Simulation summary

According to HSE06@PBE, a neutral vacancy on the F sublattice (VF) (site 2 of 2) in ferruccite (NaBF4) (space group Cmcm) (36-atom supercell) has a computed max. energy gap near E_F of 6.046 eV, a computed energy of the lowest unoccupied state relative to the highest occupied state of 3.234 eV, a net spin magnetic moment per cell of 1 μB and a maximum local spin moment of 0.136 μB.

According to DFT-LDA, HfSeTe (space group P3m1) has a DOS within ~0.2 eV of E_F of 0.242 states/eV per atom and a mean magnitude of the group velocity on the Fermi surface of 4.299 10⁵ m/s.

At the AM05 level, the (10-10) surface of MgIn5 (space group P-62m) (10.1 Å film) (remark: doubtful: it includes the strain energy of another functional's geometry) shows a surface energy of 0.5 J/m2.

At the BLYP level, the (0001) C40 TaGe2 surface (film 6.7 angstroms in thickness) (remark: doubtful: it includes the strain energy of another functional's geometry) shows a surface energy of 1.1 J/m2.

According to DFT (PBE), ZrNbCN (space group P4/mmm) has an a of 3.236 angstrom and a unit-cell parameter c of 4.505 angstrom.

According to DFT (PBEsol), the (11-20) RuIr surface (space group R-3m) (film 5.4 angstroms in thickness) has a DOS within ~0.2 eV of E_F of 1.217 states/eV per atom.

At the DFT (PBEsol) level, a neutral vacancy on the Nb sublattice (VNb) (site 2 of 2) in ordered Na0.5Li0.5NbO3 (space group R3) (40-atom supercell) shows a mean outward NN displacement Δr around the defect of -0.220 angstrom and a largest displacement magnitude among host-lattice atoms of 0.848 angstrom.

At the SCC-DFTB (tight binding) level, the (0001) 2H-Ag surface (film 12.1 angstroms in thickness) shows a surface energy of 1.1 J/m2. As measured, Ag (Fm-3m) has a mean surface energy of 1.14 J/m².